monoclinic HfO2 (P21/c), W on Hf's site next to Zr on Hf's site, charge 0, spin 1, about C1 symmetry, nucleus: Hf with 7 O at 2.04 to 2.25 Å, 3.41 Å from the atom with the most spin | HSE06 (remark: hardly checked against measurements for such a metal; the isotropic part lacks core polarization) | isotropic ¹⁷⁷Hf hyperfine coupling a: 8.39 MHz | axial ¹⁷⁷Hf hyperfine coupling b (A∥ = a + 2b): 0.29 MHz